* fcc nickel, (111) surface plane, film thickness 4.1 Å: GGA-PBE magnetic moment 0.7 μB per atom
* Mo2WSi6 [#21], (001) surface plane, film thickness 13.2 Å: PET-OMAD-S+D3(BJ) (machine-learned potential) surface energy 2.7 J/m²
* tellurium-I, neutral O interstitial defect (O_{i}), +1% biaxial (0001) strain, 27-atom supercell, elemental reference states: MACE-MPA-0+D3(BJ) (machine-learned potential) (remark: doubtful) formation energy -0.4 eV
* TaHfC2 [#166]: rev-vdW-DF2 (remark: doubtful: it includes the strain energy of another functional's geometry) formation energy -0.9 eV per atom
* Al6TaTi [#123], +1% biaxial strain in the (001) plane: GGA-PBE density of states within about 0.4 eV of the Fermi level 0.325 states/eV per atom
* GaInN2 [#115]: AM05 energy of mixing from InN and GaN in the F-43m structure 45.43 meV/atom
* NiCoFe2 [#123]: GGA-PBE (remark: doubtful: it includes the strain energy of another functional's geometry) formation energy 0.0 eV per atom
* WZrC [#156]: SevenNet-l3i5 (machine-learned potential) elastic constant C44 77.88 GPa
* BZO [#123], neutral O monovacancy (V_{O}) (site 1 of 2), +1.5% biaxial (001) strain, 30-atom supercell, elemental reference states: GGA-PBE formation energy 6.4 eV
* ZnTe [F-43m], (110) surface, 4.3 Å film: rev-vdW-DF2 surface energy 0.3 J/m²; vs experiment: surface energy 0.56 J/m² ((110) face, fracture energy, fracture experiments)
* CdMgSe2 [#31], (110) surface plane, film thickness 7.6 Å: GGA-PBE ionization energy 5.5 eV
* In2Sc2YN5 [#12], (100) surface plane, film thickness 9.5 Å: GGA-PBE mean distance to the nearest neighbour 2.192 Å, distance between the film's outermost nuclei 8.144 Å, shortest distance between two atoms 2.025 Å
* NiCoMn2 [#123], (110) surface plane, film thickness 6.1 Å: BLYP work function 4.1 eV
* SnZrHfS6, two-dimensional crystal: PET-MAD-S 1.6+D3(BJ) (machine-learned potential) mean in-plane Young's modulus of the sheet 68.44 N/m
* magnesium metasilicate [#161]: MACE-MPA-0 (machine-learned potential) elastic constant C44 120.2 GPa, Poisson's ratio (Hill average) 0.243, longitudinal speed of sound in a polycrystal 10.12 km/s, transverse speed of sound in a polycrystal 5.892 km/s, elastic Debye temperature 947.9 K; vs experiment: MgSiO3 (bridgmanite, Pnma): longitudinal speed of sound 10.94 km/s; MgSiO3 (enstatite, Pbca): Poisson's ratio 0.22, Debye temperature 734 K (298 K, from elastic constants); MgSiO3 (perovskite, Pnma): transverse speed of sound 6.7 km/s (isotropic aggregate value)
* Hf4SnSrBa2O12 [#139]: GGA-PBE electron effective mass 0.96 electron masses
* ZrTi3Si4 [Pm], neutral Zr-on-Ti antisite (site 2 of 3), 32-atom cell, from the pure elements: GGA-PBEsol formation energy -0.1 eV
* Pt4TeS3Se4 [#156], As replacing Se (As_{Se}) (site 2 of 2), sublattice concentration 1/12: GGA-PBEsol lattice constant a 7.440 Å, lattice constant c 4.929 Å, mean distance from the doped site to its 3 nearest neighbours 2.525 Å, change in volume per atom -0.787 %
* Pt2Ti2GeSi [#160], neutral Ge monovacancy (V_{Ge}), 24-site supercell, all Δμ = 0 relative to the elemental phases: GGA-PBEsol formation energy 4.0 eV
* LaScYSbO6 [R3]: DFT-LDA (remark: doubtful: it includes the strain energy of another functional's geometry) formation energy -3.1 eV per atom
* silver chromium disulfide [#160], (11-20) surface plane, film thickness 6.9 Å: vdW-DF-cx (remark: doubtful: it includes the strain energy of another functional's geometry) surface energy 0.9 J/m²
* AlYN2 [#160], (11-20) surface plane, film thickness 6.8 Å: r²SCAN calculated band gap 1.8 eV
* Sn6Ni2CoFe3 [#65]: DFT-LDA (remark: doubtful: it includes the strain energy of another functional's geometry) energy of mixing from FeCoSn2 and FeNiSn2 in the P6/mmm structure -1.119 meV/atom
* Li4CaMgSi2 [R3m], (11-20) surface, 4.5 Å film: GGA-PBEsol ionization energy 3.1 eV
* NiCoGeSi [#4], (100) surface plane, film thickness 9.1 Å: WC (remark: doubtful: it includes the strain energy of another functional's geometry) surface energy 1.1 J/m²
* Sn4Ni2CoAu [#10]: GGA-PBEsol volume 18 Å³ per atom
* Bi2Sb2TeSe5 [Pm]: PET-OMAD-S+D3(BJ) (machine-learned potential) shear modulus (Hill average) 22.34 GPa, Young's modulus (Hill average) 57.84 GPa, highest zone-centre vibration of the computed cell 193.2 cm⁻¹, energy of mixing from BiSbTe3 and BiSbSe3 in the R3m structure -6.872 meV/atom
* CuNiCo [#156], (11-20) surface plane, film thickness 4.9 Å: r²SCAN magnetic moment 0.9 μB per atom
* WMoPb2O8 [#82]: DFT-LDA hole mass (harmonic mean over directions) 1.355 m_e
* BiSb3Se3Te3 [#8], two-dimensional crystal, 2 ML: PBE+D3(BJ) (remark: doubtful) electron affinity 4.9 eV
* FeLaGe3 [#107], (100) surface plane, film thickness 8.6 Å: GGA-PBEsol surface energy 1.3 J/m²
* In2AgRbBr8 [#2]: r²SCAN (remark: doubtful) hole mass (harmonic mean over directions) 1.766 m_e